Computed values

At the TASK level, SrMg2PbTe4 [P2/m] shows a mean electron mass of 0.25 m_e. At the MACE-MPA-0 (machine-learned potential) level, VPd₆In [P4/mmm, no. 123] (remark: without LO-TO splitting) shows a top optical phonon of 211 cm-1.